Computed values

SrPd3P2 (space group C2/m), (11-2) surface by r2SCAN meta-GGA -> surface energy 0.92 J/m²
orthorhombic Hf$_{2}$TiC$_{3}$ (hafnium titanium carbide) (space group Immm) by r2SCAN meta-GGA -> formation energy -1.00 eV per atom
tetragonal CdMgP$_{4}$Si$_{2}$ (space group I$\bar{4}$) by derived from r²SCAN and from AFQMC on cohesion (with the RPA's size correction) -> cohesive energy per volume by AFQMC 0.175 eV/Å³
rock-salt ScSe (space group Fm$\bar{3}$m) by r2SCAN meta-GGA -> bulk modulus 89 GPa
monoclinic K$_{2}$Mg$_{3}$S$_{4}$ (potassium magnesium sulfide) (space group P2/c) by HSE06 hybrid DFT -> theoretical least direct gap 4.34 eV
tetragonal NiRhAs (nickel rhodium arsenide) (space group P4/nmm) by r2SCAN meta-GGA -> formation energy -0.43 eV per atom
NbSi (space group Pnma), (110) surface by r2SCAN meta-GGA -> work function 4.10 eV
hexagonal Nb$_{2}$Ni$_{3}$Ge (niobium nickel germanide) (space group P6$_{3}$/mmc) by r2SCAN meta-GGA -> net magnetic moment 0.52 μB per atom
tetragonal CaLi$_{2}$S$_{4}$Si (100) surface (space group I$\bar{4}$2m) by r2SCAN meta-GGA -> ionization potential 6.74 eV
orthorhombic TiVN (titanium vanadium nitride) (space group Pmn2$_{1}$), (110) slab by r2SCAN meta-GGA -> surface energy 2.49 J/m²
cubic NiPd$_{7}$ intermetallic (space group Fm$\bar{3}$m) by r2SCAN meta-GGA -> volume 14.5 Å³ per atom
orthorhombic CaPtGe$_{2}$ (calcium platinum germanide) (space group Immm) by r2SCAN meta-GGA -> volume 19.7 Å³ per atom